Calculated properties

Crystal  Space group  Case  Functional  Remark  Result
Gd2Cu(SO4)2(TeO3)2  P-1  (001) surface, ending in Gd over O  r2SCAN meta-GGA  -  shift of the outer Gd atoms toward the vacuum, relative to the slab midplane -0.47 Å
La2O2(SO4)  C2/c  C on O's site, site 8f at 0.09 0.37 0.79  r2SCAN with HSE06 band edges  further charges may be stable  unpaired-spin count for q = +4 0.00; unpaired-spin count for q = +2 0.00; unpaired-spin count for q = -1 1; unpaired-spin count for q = -2 0.00
InCuSiS4  I-4  point defect V_Si  r2SCAN with HSE06 band edges  further charges may be stable  (2+/+) thermodynamic transition level above the valence band edge 0.23 eV; (2+/+) thermodynamic transition level below the conduction band edge 2.49 eV; (+/0) thermodynamic transition level above the valence band edge 0.64 eV; (+/0) thermodynamic transition level below the conduction band edge 2.08 eV; (0/2-) thermodynamic transition level above the valence band edge 1.82 eV; (0/2-) thermodynamic transition level below the conduction band edge 0.90 eV
Cd4OS3  Pmn21  small hole polaron  r2SCAN meta-GGA  no self-trapped carrier was found  self-trapping energy 0.00 eV
Ge  -  H_i-C_Ge complex  HSE06 hybrid DFT  -  total magnetization for charge state q = 0 1 Bohr magnetons; total magnetization for charge state q = -1 0 Bohr magnetons
perovskite InLaO3  -  point defect O_i, under the most favorable growth conditions for the defect  r2SCAN with HSE06 band edges  -  midgap formation energy 2.59 eV
Al3Rh2NiZr2Hf  Amm2  (0 1 1)-oriented surface, terminated by Rh over Hf  r2SCAN meta-GGA  -  workfunction 3.98 eV
SnSe5 (tin selenide)  C2/m  (4 0 -1)-oriented surface, terminated by Se over Se, Se and Se, from the bulk band edges  HSE06 hybrid DFT  -  electron affinity 5.50 eV
hexagonal Li3P  P63/mmc  point defect Si_P  r2SCAN with HSE06 band edges  -  spectral width of the emission at T = 300 K (h⁺ capture, initial q = -1) 0.29 eV
Sc2AsSe  P63/mmc  (10-11) surface, ending in Sc over As and, on the other side, ending in Se over Sc and As  r2SCAN meta-GGA  -  surface energy averaged over both terminations 1.05 J m-2; mean direction-averaged surface stress (tensile positive) 0.7 N/m
ordered Ba0.75Sr0.25MoO4  P1  (0 1 1)-oriented surface, terminated by 2 O over 2 O and BaSrMo2, from the bulk band edges  HSE06 hybrid DFT  -  ionisation energy 8.23 eV
intermetallic Co7Ni3  Amm2  (0 0 1)-oriented surface, terminated by CoNi over 2 Co and, on the other side, terminated by CoNi over CoNi and 2 Co  r2SCAN meta-GGA  -  surface energy averaged over both terminations 2.46 J m-2; mean direction-averaged surface stress (tensile positive) 3.0 N/m
Sr2CrN3  P-1  Cr vacancy, in the growth that favours it most  r2SCAN with HSE06 band edges  -  formation energy at the VBM for charge state +2 2.29 eV; formation energy at the VBM for charge state +1 2.61 eV; formation energy at the VBM for charge state 0 3.87 eV
intermetallic CeNiGa2  Cmmm  (1 3 1)-oriented surface, terminated by Ni over Ga  r2SCAN meta-GGA  -  specific surface energy 1.19 J m-2
CaV2O6 (calcium vanadium oxide)  C2/m  point defect Ca_i  r2SCAN with HSE06 band edges  further charges may be stable  spectral width of the emission at T = 300 K (h⁺ capture, initial q = +1) 0.47 eV
ABW-type AlRbSiO4  -  point defect B_Si  r2SCAN with HSE06 band edges  further charges may be stable  (0/-) thermodynamic transition level above the valence band edge 2.80 eV; (0/-) thermodynamic transition level below the conduction band edge 3.45 eV
InGaZnO4 (indium gallium zinc oxide)  P2/m  W_In-Sn_Ga complex, ordered mixed crystal  r2SCAN meta-GGA  Sn_Ga–W_In(+4) can rearrange into a lower defect; Sn_Ga–W_In(+4) may not be converged; Sn_Ga–W_In(+3) can rearrange into a lower defect  (4+/3+) thermodynamic transition level above the valence band edge 1.01 eV
Ba3TeS2  P-3m1  (10-10)-oriented surface, terminated by Ba (out of BaS) over S (out of BaS) and BaTe  r2SCAN+rVV10  -  shift of the outer Ba atoms toward the vacuum, relative to the slab midplane -0.34 Å
3R-WS2  -  point defect Mo_W, under the most favorable growth conditions for the defect  r2SCAN+rVV10 with HSE06 band edges  further charges may be stable  formation energy at the VBM for charge state 0 -0.04 eV
TeO2  C2  (0 0 1)-oriented surface, terminated by a half-occupied layer of O over O and Te  r2SCAN meta-GGA  -  scalar surface stress ½ Tr f (positive if tensile) 1.1 N/m
chalcopyrite SnCdAs2  I-42d  (1 0 1)-oriented surface, terminated by a half-occupied layer of Cd over As and Sn  r2SCAN+rVV10  -  workfunction 4.94 eV
InBr3 (indium bromide)  R-3  point defect V_Br  r2SCAN+rVV10 with HSE06 band edges  -  spectral width of the emission at T = 300 K (h⁺ capture, initial q = -1) 0.54 eV
HgCuAgSiSe4  I-4  point defect F_Se  r2SCAN with HSE06 band edges  further charges may be stable  (+/-) thermodynamic transition level above the valence band edge 0.80 eV; (+/-) thermodynamic transition level below the conduction band edge 0.05 eV
cubic Y2O3  -  Ge_Y-Ca_Y complex  r2SCAN meta-GGA  -  pairing energy (positive if bound) for Ca_Y^- + Ge_Y^+ -> (Ca_Y–Ge_Y)^0 0.41 eV; pairing energy (positive if bound) for Ca_Y^- + Ge_Y^- -> (Ca_Y–Ge_Y)^2- -0.17 eV